{"formula": "Fe3Ir13", "sg": "Amm2, No. 38", "xc": "r²SCAN", "net magnetic moment [μB per atom]": 0.0}
{"formula": "CoTiO3", "sg": "R3c", "xc": "r²SCAN+U", "net magnetic moment [μB per atom]": 0.0}
{"formula": "Na5SiP3", "sg": "P2_1/c, No. 14", "xc": "r²SCAN", "net magnetic moment [μB per atom]": 0.0}
{"formula": "Mg2SeS", "sg": "R-3m", "xc": "r²SCAN+rVV10", "net magnetic moment [μB per atom]": 0.0}
{"formula": "defect chalcopyrite ZnGa2Se4", "sg": "I-4", "xc": "r²SCAN", "net magnetic moment [μB per atom]": 0.0}
{"formula": "ZrMoN", "sg": "P4/nmm, No. 129", "xc": "r²SCAN", "net magnetic moment [μB per atom]": 0.0}
{"formula": "ordered Mg0.25Cd0.75S", "sg": "P-43m, No. 215", "xc": "r²SCAN", "net magnetic moment [μB per atom]": 0.0}
{"formula": "Fe13Zn3", "sg": "Pm-3m", "xc": "r²SCAN", "net magnetic moment [μB per atom]": 2.1}
{"formula": "ordered GaTe0.25Se0.75", "sg": "P6_3mc, No. 186", "xc": "r²SCAN+rVV10", "net magnetic moment [μB per atom]": 0.0}
{"formula": "Gd3InO6", "sg": "Ia-3", "xc": "HSE", "net magnetic moment [μB per atom]": 0.0}
{"formula": "Nd2Al3Si", "sg": "Pmm2, No. 25", "xc": "r²SCAN", "remark": "4f moments left out", "net magnetic moment [μB per atom]": 0.0}
{"formula": "NaMoO2", "sg": "R-3m", "xc": "r²SCAN+U", "net magnetic moment [μB per atom]": 0.0}
{"formula": "Nb2Pd3", "sg": "I4/mmm, No. 139", "xc": "r²SCAN", "net magnetic moment [μB per atom]": 0.0}
{"formula": "brucite-type iron dihydroxide", "xc": "r²SCAN+U+rVV10", "net magnetic moment [μB per atom]": 0.0}
{"formula": "RbSc2F7", "sg": "Cmmm, No. 65", "xc": "r²SCAN", "net magnetic moment [μB per atom]": 0.0}
{"formula": "Pt2V8O15", "sg": "C2/c, No. 15", "xc": "r²SCAN+U", "net magnetic moment [μB per atom]": 0.6}